At the PBE level, Si incorporated on the Ga sublattice (site 3 of 3) in ordered Ga0.75Al0.25As0.75Sb0.25 [P3m1] (site fraction 1/12) (remark: doubtful) shows a substitution energy of 1.22 eV. According to LDA, ordered Ga0.5Al0.5Sb0.25As0.75(11-20) [R3m] (6.2 Å thick) has an ionization potential of 5.17 eV. According to optB88-vdW, WAl5 [P6322] has a density of states within about 0.4 eV of the Fermi level of 0.181 states/eV per atom. According to PET-OMat-S (machine-learned potential), SnSi5Ge3C3 [Cm] has an energy of formation of 0.29 eV per atom. At the PBE+D3(BJ) level, MoVS2Se2 [P-6m2] shows an energy of formation of -0.83 eV per atom. At the r²SCAN level, C54 TiGe2(001) (6.6 Å thick) (remark: doubtful: it includes the strain energy of another functional's geometry) shows a surface energy of 1.70 J/m². According to PBEsol, t-ZrO2(100) (3.6 Å thick) has an ionization potential of 6.15 eV. According to PBEsol, BaSrHgBi2 [Ima2] has a mean distance from Sr to its 8 nearest neighbours of 3.508 Å. According to SevenNet-0 (machine-learned potential), P substituting for Ge (next to 3 Ge and 1 Si) in Ge2Si3 [C2/m] (1 in 12) has a substitution energy of -0.11 eV. According to LDA, neutral antisite Pt on the Te sublattice (next to 3 Pd) in PdPtTe2 [R3m] (28-atom host supercell, chemical potentials taken from the elemental phases) (remark: doubtful: it includes the strain energy of another functional's geometry) has a defect formation energy of 2.47 eV. At the MACE-MPA-0 (machine-learned potential) level, Ti3AlO6 [R3] shows a bulk modulus of 207 GPa. According to PBEsol, ScAl3O6(10-10) [P-3m1] (5.4 Å thick) has an electron affinity of 3.53 eV. At the r²SCAN level, Sn incorporated on the In sublattice in damiaoite (PtIn2) (site fraction 1/16) shows a density of states within about 0.4 eV of the Fermi level of 0.401 states/eV per atom. According to PBEsol, P substituting for O (site 3 of 4) in ZnSiO3 [Imm2] (1 in 30) has a substitution energy of 5.77 eV. According to r²SCAN, ordered Mg0.25Cd0.75O(010) [Cm] (5.3 Å thick) has an electron affinity of 4.33 eV. At the LDA level, AuSn2 [Pbca] (remark: doubtful: it includes the strain energy of another functional's geometry) shows an energy of formation of -0.09 eV per atom. In experiments on it, the formation enthalpy is -42.5 kJ/mol, or -0.147 eV/atom (ε, orthorhombic).